Simulation summary

AlB3N4 (Imm2), at 4 GPa / PBE+D3(BJ) / theoretical band gap: 1.8 eV
Ag3Br2Cl2Li (P4mm), -2% uniaxial strain along [100] / GFN1-xTB (tight binding) / theoretical band gap: 1.4 eV